Calculated properties

r2SCAN+rVV10 run on hydroxylated bixbyite Y2O3(111) (3.1 bridging OH/nm²) after adsorption of 2.1 HCl/nm², cell area 1.94 nm² (remark: a rebuilt layer, which a real surface needn't reach) finished: number of severed backbonds in the slab cell = 3
DFT-r2SCAN run on interstitial Nb in amorphous Ta50N32O18, atom relaxed after insertion at the largest voids, unweighted mean over sites (remark: a learned potential made the glass) finished: electrons lost by Nb at its resting site (Bader analysis) = 1.48 e, QTAIM atomic volume of Nb at the equilibrium position = 14.0 Å^3, local magnetic moment of Nb in the relaxed position = 0 μ_B, nearest-neighbor distance of Nb in the relaxed structure = 2.03 Å
HSE06 ΔSCF on r2SCAN+rVV10 geometries run on clean Cu2O(111) slab, surface Cu atom (bonded to 2 O; 0.9 Å below the adsorbate-free surface's top heavy atom; one of 2 alike) beside reacted trisilylamine (split into H8NSi3 (on Cu and O) and H (on Cu)), adsorbate coverage of 0.81 per nm² (remark: its lab check passed, but had no case like this; another termination may be more stable; the surface is metastable, as it has a lower form; its calibration, in a metal, may not carry over; other products may be lower; less sure for a transition metal in a compound) finished: Cu 2p3/2 BE (vs. E_vac of the adsorbate-free surface, one-point calibration to experiment) = 937.72 eV
B2GP-PLYP-D3(BJ)//ωB97X-D3(BJ) run on the gas-phase dissociative electron attachment e⁻ + ScCl2(OtBu) → ScCl(OtBu) + Cl⁻ (remark: not checked against measurements) finished: thermochemical threshold at 0 K = 1.77 eV
HSE06 ΔSCF on r2SCAN+rVV10 geometries run on clean GaN(10-10) slab, F atom (bonded to Ga of the surface; F-surface Ga 1.78 Å) of reacted NF3 (split into N2 (with N from the slab, on Ga) and 3 × F (on Ga)), adsorbate coverage of 1.01 per nm² (remark: its lab check passed, but had no case like this; other products may be lower) finished: F 1s BE (vs. E_vac of the adsorbate-free surface, one-point calibration to experiment) = 688.08 eV
PBEsol on HSE06 geometries run on diamond cubic Si (Fd-3m), Pt on Si's site next to Sn on Si's site, charge +1, spin 1/2, about Cs symmetry, nucleus: Si with 4 Si at 2.35 to 2.36 Å, 3.77 Å from the atom with the most spin (remark: the isotropic part lacks core polarization) finished: ²⁹Si isotropic hf coupling (Axx + Ayy + Azz)/3 = -8.63 MHz, axial component b of the ²⁹Si hyperfine tensor (A∥ = a + 2b) = -2.63 MHz
DFT-r2SCAN run on amorphous In-Ga mixed oxide with a molar In-to-Ga ratio of 1:1, O atom (bonded to 1 In and 2 Ga; 3.25 Å from the defect) at an O vacancy holding one H (charge +1; as H on metal; the missing O was bonded to 2 In and 1 Ga; nearest metals Ga at 1.7 Å, In at 2.2 Å, In at 2.3 Å, In at 3.6 Å and In at 3.7 Å) (remark: such values missed their lab check; a learned potential made the glass) finished: ¹⁷O quadrupole coupling constant (C_Q) = 5.03 MHz, quadrupolar asymmetry = 0.46
r2SCAN+rVV10 run on CdF2 (111) surface, reaction Cd(OCH3)2* → Cd vacancy + Cd(OCH3)2(g) at a top Cd atom (originally bonded to 7 F), cell area 1.50 nm² (remark: not checked against measurements; a state may be metastable) finished: desorption energy of the etching product = 4.98 eV
HISS run on β-silicon nitride, pair made of substitutional P on the Si site and a N vacancy defect, N sublattice position coordinated by 3 Si atoms, mean separation 1.74 Å, total spin magnetization 0 μB (charge state +2), 1 μB (charge state +1) (remark: one charge is never the lowest (negative U); this method missed its lab check) finished: (+/2+) thermodynamic transition level above the valence band edge = 2.56 eV, (+/2+) thermodynamic transition level below the conduction band edge = 4.06 eV
optB86b-vdW on r2SCAN geometries run on Ni3Si (trinickel silicide) (Pm-3m, cubic), vacancy-assisted Bi migration, starting from Bi_Ni + V_Ni, lowest-energy pair with Bi moved to the Si site (remark: not checked against measurements; the host rearranges differently round the pair and the lone vacancy) finished: Eb(solute–vacancy), with Eb > 0 for attraction = 1.68 eV
r2SCAN+rVV10 run on a free-standing (210) film of 4 cation layers cut from brookite (Pbca) TiO2, indexed on a 9.2 × 5.4 × 5.1 Å cell, with 4 HF taken up on each face per 73 Å² cell (remark: not checked against measurements) finished: average bond length of surface F bonded to 1 cation = 1.79 Å, mean q_Bader of surface F bound to 1 cation = -0.64 e, average bond length d_avg of surface O coordinated to 3 metal atoms = 1.95 Å, Bader partial charge averaged over surface oxygen atoms bridging 3 cations = -1.17 e, average bond length d_avg between surface OH and its 2 coordinating cations = 2.00 Å, average Bader charge on surface OH groups coordinated to 2 metal atoms = -0.59 e
ωB97M-V/C-PCM//B3LYP-D4 run on aqueous-phase acidic hydrolysis of the silicon–nitrogen bond by H3O⁺ in silicon nitride modeled as the SiF3-N(SiH3)2 cluster, 6 additional explicit H₂O, etchant at 1 mol L⁻¹, associative reaction path (remark: this method missed its lab check; the change with temperature is unreliable; probably too high, as the hydronium must stay beside the bond; ωB97M-V's Si-N barriers are far below those from measured etch rates) finished: log10 of the reaction rate per bond in 1/s from the Eyring equation at 80 °C with 1 M etchant = 3.3, log10 of the reaction rate per bond in 1/s from the Eyring equation at 160 °C with 1 M etchant = 3.0
DFT-r2SCAN run on amorphous In-Ga-Zn oxide (In:Ga:Zn = 1:1:2), O atom (bonded to 2 In and 2 Zn; 2.89 Å from the defect) at an O vacancy holding two H (charge 0; as two H on metals; the missing O was bonded to 2 In and 2 Zn; nearest metals Zn at 1.8 Å, In at 2.2 Å, In at 2.4 Å, Zn at 2.6 Å and Ga at 3.3 Å) (remark: such values missed their lab check; a learned potential made the glass) finished: ¹⁷O quadrupole coupling constant (C_Q) = 1.82 MHz, quadrupolar asymmetry = 0.53
HSE06 (partly with r2SCAN force constants) + T-matrix run on C (Fd-3m), interstitial Mg, neutral (remark: not checked against measurements; from a small supercell, whose images affect the defect strongly) finished: lowest phonon resonance frequency (sharp or broad resonance) in the scattering phase shifts = 8.9 THz
DFT-r2SCAN run on alpha-quartz silicon dioxide (P3_221, trigonal), pair made of substitutional C on the Si site and a Si vacancy defect, most stable geometry for each charge state (remark: depends on the cell's size; not checked against measurements) finished: relaxation volume of the defect with charge 0 = -24.8 Å^3, biaxial strain coefficient of the formation energy, (001) plane, tensile strain positive, charge state q = 0 = -24 meV/%, dE_f/dε for uniaxial stress ∥ [100] (ε > 0 in tension, q = 0, min. over orientations) = -91 meV/%, strain sensitivity of the defect formation energy under [100] uniaxial tensile stress, signed maximum over orientations (q = 0) = 108 meV/%
r2SCAN-D4/SMD//B3LYP-D4 run on Ti-N scission by H3PO4 at an oxidized Ti nitride surface (aqueous, cluster model TiF3-NH2), 3 extra explicit H2O, [etchant] = 1 M, incoming ligand coordinates to the metal first (remark: this method missed its lab check; includes the metal's uptake of water; the metal may hold too few waters) finished: G(reactant complex) − G(separated reactants) at 25 °C = -104.1 kJ/mol, activation free energy from the separated reactants to the first transition state (Ti–O bond formation) at 25 °C = -75.7 kJ/mol, relative Gibbs energy of intermediate 1 (bond intact, new group other than H2O on the metal center, 25 °C, separated reactants = 0) = -90.6 kJ/mol, ΔG‡(TS2, H transfer) measured from the separated reactants at 25 °C = -84.0 kJ/mol, ΔG(IM2) relative to isolated reactants (bond unbroken, new metal-bound group other than H₂O, T = 25 °C) = -122.3 kJ/mol, Gibbs free energy of TS3 (Ti-N bond cleavage and H transfer) relative to the separated reactants at 25 °C = -81.3 kJ/mol